Calculated properties

crystal	case	theory	remark	result
decomposition of surface-bound CCH₂CHC to surface-bound CCHCHC and hydrogen adatom on Ru(0001)	-	harmonic transition-state theory on rev-vdW-DF2	this method missed its lab check on barriers	log10(k1/s⁻¹), forward step, T = 200 °C 10.3; log10(k1/s⁻¹), forward step, T = 300 °C 10.8; log10(k1/s⁻¹), forward step, T = 400 °C 11.1; 300 °C reverse rate constant per site at unit coverages, log10(k/s⁻¹) 6.0
CCCC(C)O(ads) → CCCCC(ads) + O(ads) on Al-terminated θ-phase CuAl₂(001)	-	harmonic transition-state theory on optB88-vdW//rev-vdW-DF2	the same calculation in rev-vdW-DF2 missed its lab check on barriers; the surface itself rearranges	log10(k1/s⁻¹), forward step, T = 200 °C 7.2; log10(k1/s⁻¹), forward step, T = 300 °C 8.3; log10(k1/s⁻¹), forward step, T = 400 °C 9.0; 300 °C reverse rate constant per site at unit coverages, log10(k/s⁻¹) -5.6
the reaction CNC* → CN* + C* on Co(0001)	-	harmonic transition-state theory on r2SCAN+rVV10//rev-vdW-DF2	the same calculation in rev-vdW-DF2 missed its lab check on barriers	log10(k1/s⁻¹), forward step, T = 200 °C 8.7; log10(k1/s⁻¹), forward step, T = 300 °C 9.6; log10(k1/s⁻¹), forward step, T = 400 °C 10.2; 300 °C reverse rate constant per site at unit coverages, log10(k/s⁻¹) 2.8
the reaction Co(CH2CHCH2)(CO)* → Co(CH2CHCH2)* + CO* on Si-terminated CoSi2(111)	-	harmonic transition-state theory on rev-vdW-DF2	this method missed its lab check on barriers	log10(k1/s⁻¹), forward step, T = 200 °C 8.5; log10(k1/s⁻¹), forward step, T = 300 °C 9.3; log10(k1/s⁻¹), forward step, T = 400 °C 9.8; 300 °C reverse rate constant per site at unit coverages, log10(k/s⁻¹) 5.3
fragmentation of adsorbed COOH into CO and OH adspecies on Si-terminated NbSi₂(10-12)	-	harmonic transition-state theory on optB88-vdW//rev-vdW-DF2	the same calculation in rev-vdW-DF2 missed its lab check on barriers; the surface itself rearranges	log10(k1/s⁻¹), forward step, T = 200 °C 6.1; log10(k1/s⁻¹), forward step, T = 300 °C 7.4; log10(k1/s⁻¹), forward step, T = 400 °C 8.4; 300 °C reverse rate constant per site at unit coverages, log10(k/s⁻¹) -4.3
C₂H₆* → 2 CH₃* on N/Ti-terminated TiN(100)	-	harmonic transition-state theory on rev-vdW-DF2	this method missed its lab check on barriers	log10(k1/s⁻¹), forward step, T = 200 °C -17.5; log10(k1/s⁻¹), forward step, T = 300 °C -12.4; log10(k1/s⁻¹), forward step, T = 400 °C -8.8; 300 °C reverse rate constant per site at unit coverages, log10(k/s⁻¹) -6.9; base-10 logarithm of the reactive sticking coefficient at 300 °C -24.7
reaction chd* → cyclo[CH2CHCHCHCHCH]* + H* on Si-terminated tetragonal MoSi2(112)	chd: 1,3-cyclohexadiene	harmonic transition-state theory on r2SCAN+rVV10//rev-vdW-DF2	the same calculation in rev-vdW-DF2 missed its lab check on barriers	log10(k1/s⁻¹), forward step, T = 200 °C -0.7; log10(k1/s⁻¹), forward step, T = 300 °C 1.9; log10(k1/s⁻¹), forward step, T = 400 °C 3.7; 300 °C reverse rate constant per site at unit coverages, log10(k/s⁻¹) 2.0; base-10 logarithm of the reactive sticking coefficient at 300 °C 0.0
*C₂H₂ → *CHC + *H on the Al/Co-terminated CoAl(110) facet	-	harmonic transition-state theory on r2SCAN+rVV10//rev-vdW-DF2	the same calculation in rev-vdW-DF2 missed its lab check on barriers; the slab's lower magnetic state isn't used	log10(k1/s⁻¹), forward step, T = 200 °C 1.9; log10(k1/s⁻¹), forward step, T = 300 °C 4.0; log10(k1/s⁻¹), forward step, T = 400 °C 5.5; 300 °C reverse rate constant per site at unit coverages, log10(k/s⁻¹) 5.2; base-10 logarithm of the reactive sticking coefficient at 300 °C 0.0
MoOF₄* + B* → MoOF₃* + BF* over Mo(110) at an B precoverage of 23.2 per nm²	surface cell area 1.12 nm²	harmonic transition-state theory on rev-vdW-DF2	this method missed its lab check on clean surfaces' barriers; the barrier may be too high, as the path starts above the reactants' lowest state; the barrier may be too low, as DFT didn't follow the whole path; DFT didn't follow the whole path; may be too fast, as any rise to the separated fragments isn't counted	log10 of the forward reaction rate per site in s⁻¹ at unit coverages and 200 °C 5.5; log10 of the forward reaction rate per site in s⁻¹ at unit coverages and 300 °C 6.8; log10 of the forward reaction rate per site in s⁻¹ at unit coverages and 400 °C 7.7
reaction Mo((CH3)3CN)2* → Mo(CH3C(CH2)(CH3)N)((CH3)3CN)* + H* on Si-terminated Mo3Si(110)	-	harmonic transition-state theory on RPBE//rev-vdW-DF2	-	log10(k1/s⁻¹), forward step, T = 200 °C 1.8; log10(k1/s⁻¹), forward step, T = 300 °C 3.6; log10(k1/s⁻¹), forward step, T = 400 °C 5.0; 300 °C reverse rate constant per site at unit coverages, log10(k/s⁻¹) 10.2
the reaction H2O* → OH* + H* on Al/Sc-terminated Al3Sc(111)	-	harmonic transition-state theory on r2SCAN+rVV10//rev-vdW-DF2	the same calculation in rev-vdW-DF2 missed its lab check on barriers	log10(k1/s⁻¹), forward step, T = 200 °C 5.6; log10(k1/s⁻¹), forward step, T = 300 °C 6.8; log10(k1/s⁻¹), forward step, T = 400 °C 7.6; 300 °C reverse rate constant per site at unit coverages, log10(k/s⁻¹) -3.8; base-10 logarithm of the reactive sticking coefficient at 300 °C -0.9
elementary step CH₃O* → CH₃* + O* on the Si-terminated (011) surface of PtSi (axes b < a < c)	-	harmonic transition-state theory on RPBE//rev-vdW-DF2	-	log10(k1/s⁻¹), forward step, T = 200 °C -10.2; log10(k1/s⁻¹), forward step, T = 300 °C -6.2; log10(k1/s⁻¹), forward step, T = 400 °C -3.5
the reaction HCN* → CN* + H* on Ir(211)	-	harmonic transition-state theory on optB88-vdW//rev-vdW-DF2	the same calculation in rev-vdW-DF2 missed its lab check on barriers	log10(k1/s⁻¹), forward step, T = 200 °C 6.4; log10(k1/s⁻¹), forward step, T = 300 °C 7.4; log10(k1/s⁻¹), forward step, T = 400 °C 8.1; 300 °C reverse rate constant per site at unit coverages, log10(k/s⁻¹) 5.0; base-10 logarithm of the reactive sticking coefficient at 300 °C 0.0
elementary step SiH₃F* + * → SiH₃* + F* on TaSi₂(10-12) with Si termination	-	harmonic transition-state theory on rev-vdW-DF2	this method missed its lab check on barriers	log10(k1/s⁻¹), forward step, T = 200 °C 7.6; log10(k1/s⁻¹), forward step, T = 300 °C 8.4; log10(k1/s⁻¹), forward step, T = 400 °C 9.1; 300 °C reverse rate constant per site at unit coverages, log10(k/s⁻¹) 7.9; base-10 logarithm of the reactive sticking coefficient at 300 °C -0.3
splitting of surface-bound SiClF into surface-bound SiCl and one fluorine adatom on the silicon/titanium-terminated (131) face of C54 TiSi₂ (a-axis shortest, c-axis longest)	-	harmonic transition-state theory on optB88-vdW//rev-vdW-DF2	the same calculation in rev-vdW-DF2 missed its lab check on barriers	log10(k1/s⁻¹), forward step, T = 200 °C 11.3; log10(k1/s⁻¹), forward step, T = 300 °C 11.6; log10(k1/s⁻¹), forward step, T = 400 °C 11.8; 300 °C reverse rate constant per site at unit coverages, log10(k/s⁻¹) 8.1
the reaction Al(CH3)3Cl* → Al(CH3)2Cl* + CH3* on Rh(211)	-	harmonic transition-state theory on r2SCAN+rVV10//rev-vdW-DF2	the same calculation in rev-vdW-DF2 missed its lab check on barriers; a pose with a barely broken bond is lower; the slab's lower magnetic state isn't used	log10(k1/s⁻¹), forward step, T = 200 °C 11.4; log10(k1/s⁻¹), forward step, T = 300 °C 11.8; log10(k1/s⁻¹), forward step, T = 400 °C 12.0
the reaction Si(CH3)2(CHCH2)* → Si(CH3)2* + CH2CH* on Cu(111)	-	harmonic transition-state theory on r2SCAN+rVV10//rev-vdW-DF2	the same calculation in rev-vdW-DF2 missed its lab check on barriers	log10(k1/s⁻¹), forward step, T = 200 °C 4.3; log10(k1/s⁻¹), forward step, T = 300 °C 5.8; log10(k1/s⁻¹), forward step, T = 400 °C 7.0; 300 °C reverse rate constant per site at unit coverages, log10(k/s⁻¹) 11.8
Br loss from adsorbed MoO₂(NH₂)Br to give MoO₂(NH₂)* and Br* on β-Mo₂N(001) with Mo/N termination	-	harmonic transition-state theory on optB88-vdW//rev-vdW-DF2	the same calculation in rev-vdW-DF2 missed its lab check on barriers	log10(k1/s⁻¹), forward step, T = 200 °C 10.3; log10(k1/s⁻¹), forward step, T = 300 °C 10.7; log10(k1/s⁻¹), forward step, T = 400 °C 11.0; 300 °C reverse rate constant per site at unit coverages, log10(k/s⁻¹) 11.7
surface reaction CHCCH(a) → CHC(a) + CH(a) over Si-terminated IrSi(011) (axes b < a < c)	-	harmonic transition-state theory on RPBE//rev-vdW-DF2	-	log10(k1/s⁻¹), forward step, T = 200 °C -6.3; log10(k1/s⁻¹), forward step, T = 300 °C -2.8; log10(k1/s⁻¹), forward step, T = 400 °C -0.3; 300 °C reverse rate constant per site at unit coverages, log10(k/s⁻¹) 5.2
reaction AlCpCl* → AlCl* + (Cp)* on Al-terminated γ-TiAl(110)	-	harmonic transition-state theory on optB88-vdW//rev-vdW-DF2	the same calculation in rev-vdW-DF2 missed its lab check on barriers; the saddle has no imaginary mode on a rigid slab	log10(k1/s⁻¹), forward step, T = 200 °C 8.4; log10(k1/s⁻¹), forward step, T = 300 °C 9.2; log10(k1/s⁻¹), forward step, T = 400 °C 9.7; 300 °C reverse rate constant per site at unit coverages, log10(k/s⁻¹) 10.5
elementary step CCC(ads) → C2(ads) + C(ads) on tetragonal WSi₂(112) with Si termination	-	harmonic transition-state theory on optB88-vdW//rev-vdW-DF2	the same calculation in rev-vdW-DF2 missed its lab check on barriers; the surface itself rearranges	log10(k1/s⁻¹), forward step, T = 200 °C -6.9; log10(k1/s⁻¹), forward step, T = 300 °C -3.4; log10(k1/s⁻¹), forward step, T = 400 °C -0.9; 300 °C reverse rate constant per site at unit coverages, log10(k/s⁻¹) 4.3
dissociation step AlH(N(CH₃)₃)(ad) → AlH(ad) + N(CH₃)₃(ad) on the Al-terminated Al₃Ti(110) slab	-	harmonic transition-state theory on r2SCAN+rVV10//rev-vdW-DF2	the same calculation in rev-vdW-DF2 missed its lab check on barriers	log10(k1/s⁻¹), forward step, T = 200 °C 6.7; log10(k1/s⁻¹), forward step, T = 300 °C 7.9; log10(k1/s⁻¹), forward step, T = 400 °C 8.8; 300 °C reverse rate constant per site at unit coverages, log10(k/s⁻¹) 7.4
reaction RuO4* → RuO3* + O* on Al-terminated RuAl(100) precovered with 6.5 CH3 per nm²	surface cell area 1.07 nm²	harmonic transition-state theory on rev-vdW-DF2	this method missed its lab check on clean surfaces' barriers; the surface itself rearranges; the layer rearranges into a higher form than its reference, and a lower one may exist; the barrier may be too high, as the path starts above the reactants' lowest state; the saddle has no imaginary mode on a rigid slab; may be too fast, as any rise to the separated fragments isn't counted	log10(k1/s⁻¹), forward step, T = 200 °C 2.0; log10(k1/s⁻¹), forward step, T = 300 °C 3.9; log10(k1/s⁻¹), forward step, T = 400 °C 5.3
decomposition of surface-bound CH₃N(CH₂)CH₃ to surface-bound CH₃N(CH₂)CH₂ and hydrogen adatom on Ni(111)	-	harmonic transition-state theory on RPBE//rev-vdW-DF2	-	log10(k1/s⁻¹), forward step, T = 200 °C 3.6; log10(k1/s⁻¹), forward step, T = 300 °C 5.1; log10(k1/s⁻¹), forward step, T = 400 °C 6.2; 300 °C reverse rate constant per site at unit coverages, log10(k/s⁻¹) 6.0
decomposition of adsorbed CH₂CNC to adsorbed CH₂C and adsorbed CN on Co/Si-terminated CoSi(100)	-	harmonic transition-state theory on rev-vdW-DF2	this method missed its lab check on barriers	log10(k1/s⁻¹), forward step, T = 200 °C 2.4; log10(k1/s⁻¹), forward step, T = 300 °C 4.5; log10(k1/s⁻¹), forward step, T = 400 °C 5.9; 300 °C reverse rate constant per site at unit coverages, log10(k/s⁻¹) 7.5
dissociation of adsorbed Al(CH₂CHCH₂) into Al* and CH₂CHCH₂* on Al/Ir-terminated IrAl(110)	-	harmonic transition-state theory on RPBE//rev-vdW-DF2	-	log10(k1/s⁻¹), forward step, T = 200 °C 3.9; log10(k1/s⁻¹), forward step, T = 300 °C 5.4; log10(k1/s⁻¹), forward step, T = 400 °C 6.5; 300 °C reverse rate constant per site at unit coverages, log10(k/s⁻¹) 4.6
SiCl₃CH₃(ads) → CH₃(ads) + SiCl₃(ads) on HfSi(210) (Si termination, cell axes b < c < a)	-	harmonic transition-state theory on r2SCAN+rVV10//rev-vdW-DF2	the same calculation in rev-vdW-DF2 missed its lab check on barriers; only an estimate, as no saddle converged	log10(k1/s⁻¹), forward step, T = 200 °C 0.9; log10(k1/s⁻¹), forward step, T = 300 °C 2.8; log10(k1/s⁻¹), forward step, T = 400 °C 4.0; 300 °C reverse rate constant per site at unit coverages, log10(k/s⁻¹) -1.7; base-10 logarithm of the reactive sticking coefficient at 300 °C -7.3
NiI₂* dissociation to NiI* + I* on Ni-terminated δ-Ni₂Si(100) (cell axes ordered b < a < c)	-	harmonic transition-state theory on rev-vdW-DF2	this method missed its lab check on barriers; no saddle, as the path falls straight to the products	log10(k1/s⁻¹), forward step, T = 200 °C 13.0; log10(k1/s⁻¹), forward step, T = 300 °C 13.1; log10(k1/s⁻¹), forward step, T = 400 °C 13.0; 300 °C reverse rate constant per site at unit coverages, log10(k/s⁻¹) 10.5
surface step CH₃CC(ads) → CH₂CC(ads) + H(ads) on CsCl-structured RuSi(110) with mixed Ru/Si termination	-	harmonic transition-state theory on r2SCAN+rVV10//rev-vdW-DF2	the same calculation in rev-vdW-DF2 missed its lab check on barriers	log10(k1/s⁻¹), forward step, T = 200 °C -0.7; log10(k1/s⁻¹), forward step, T = 300 °C 1.6; log10(k1/s⁻¹), forward step, T = 400 °C 3.2; 300 °C reverse rate constant per site at unit coverages, log10(k/s⁻¹) 5.5
the reaction CH2OH* → CHOH* + H* on Ni/Si-terminated NiSi(111)	-	harmonic transition-state theory on RPBE//rev-vdW-DF2	the barrier may be too low, as DFT didn't follow the whole path	log10(k1/s⁻¹), forward step, T = 200 °C 2.4; log10(k1/s⁻¹), forward step, T = 300 °C 4.3; log10(k1/s⁻¹), forward step, T = 400 °C 5.7; 300 °C reverse rate constant per site at unit coverages, log10(k/s⁻¹) 5.6